Crystal; Space group; Case; Functional; Remark; Result; lab value
tetragonal ordered In0.25Ga0.25Al0.5Sb; P-4m2, #115; -; DFT-r2SCAN; -; lowest zone-centre optic mode frequency (negative when imaginary) 44.63 cm^-1; -
orthorhombic Ca2LaTaO6; Pmm2, #25; under an applied pressure of 2 GPa; HSE06@PBE; -; calculated smallest direct gap 3.967 eV; -
hexagonal ordered Sn0.5Ge0.5; P6_3/mmc, #194; -; RPBE; doubtful: it includes the strain energy of another functional's geometry; energy difference ΔE with respect to the R-3m phase 120.1 meV per atom; -
orthorhombic SnHgSTe; Pmm2, #25; lattice parameters set to PbHgSTe values; SCAN; -; calculated bandgap 0.0 eV; -
orthorhombic ordered Hf0.25Zr0.75O2; Amm2, #38; shear strain of +1.8% between the [001] and [010] directions; DFT-PBEsol; -; "E(ε) − E(0) 0.364 meV per atom; τ_shear 0.597 GPa"; -
tetragonal ZrMnCu2; P4mm, #99; -; DFT (LDA); -; "average DOS within approximately ±0.4 eV of the Fermi level 0.948 states/eV per atom; spin polarization near E_F -28.18 %; max. atomic spin moment m_s 3.165 μB"; -
orthorhombic HgAsNI2; Amm2, #38; under an applied pressure of 1.5 GPa; DFT-r2SCAN; -; calculated bandgap 1.2 eV; -
Fe2Ga3Al3; P2/m; -; DFT-PBE; -; "cell parameter a 6.276 Å; lattice parameter b 6.481 Å; c-axis lattice parameter 6.285 Å; mass per unit volume 5.220 g/cm^3; avg. NN distance r_NN 2.381 Å; ∠(a, c) of the conventional cell 90.20 °"; -
hexagonal TaWCo6; P-6m2, #187; -; rSCAN; -; average DOS within approximately ±0.2 eV of the Fermi level 0.891 states/eV per atom; -
HfZr3N4; Pm-3m; -; MACE-MPA-0 (machine-learned potential); without LO-TO splitting; highest Γ-point phonon frequency 452 cm^-1; -
rhombohedral Si2CGe; R3m, #160; uniaxially strained by -0.5% along [0001]; MACE-MPA-0 (machine-learned potential); -; "E(ε) − E(0) 0.113 meV per atom; σ (uniaxial, tension positive) -0.566 GPa"; -
monoclinic ordered HgS0.25Se0.5Te0.25; Pm, #6; -; PET-MAD-S 1.6 (machine-learned potential); -; formation energy from the elements -0.2 eV/atom; -
WC-type VN; -; +3% strain along the [1-100] axis, no transverse cell relaxation; GFN1-xTB (tight binding); -; lowest zone-centre optic mode frequency (negative when imaginary) 358.6 cm^-1; -
Ga2PN; P-4m2; at 2 GPa; HSE06+D3(BJ)-ATM; -; calculated smallest direct gap 0.333 eV; -
cubic Li4CoF7; F-43m, #216; (001) biaxial strain, ε = -0.75%; DFT-PBE; -; V/N 12 Å³/atom; -
rhombohedral WSTe; R3m, #160; -; optB88-vdW; without LO-TO splitting; highest Γ-point phonon frequency 381 cm^-1; -
monoclinic SnGe4Pb; C2, #5; -; r2SCAN+rVV10; -; average DOS within approximately ±0.4 eV of the Fermi level 0.256 states/eV per atom; -
AgPd3Zn4; R-3m; at 2 GPa; DFT-PBEsol; -; volume change -1.324 %; -
trigonal ordered In0.5Al0.5As; P3m1, #156; -; LDA (VWN); -; calculated bandgap 0.2 eV; -
TlGaBi2; P4/mmm; +1.6% uniaxial strain along [100], other dimensions held; PET-OMat-S (machine-learned potential); -; "E(ε) − E(0) 1.433 meV per atom; σ (uniaxial, tension positive) 0.971 GPa"; -
monoclinic TiNb2TaO8; Pm, #6; (010) biaxial strain, ε = +0.8%; DFT-r2SCAN; -; V/N 12 Å³/atom; -
rhombohedral BN; -; -; rVV10; -; "Voigt–Reuss–Hill shear modulus 93.50 GPa; Hill-averaged Young's modulus 228.3 GPa; C11 867.2 GPa; C12 188.6 GPa; C13 -0.94 GPa"; "BN (cubic, F-43m): shear modulus 409 GPa; BN (phase not stated): Young's modulus 33.8 GPa (ceramic, 298 K, perpendicular to grain)"
Ti2PdRuSi4; Pm; at 3 GPa; DFT-r2SCAN; -; V/N 14 Å³/atom; -
tetragonal GePbCSn; P-4m2, #115; -; DFT (LDA); doubtful; average DOS within approximately ±0.2 eV of the Fermi level 0.211 states/eV per atom; -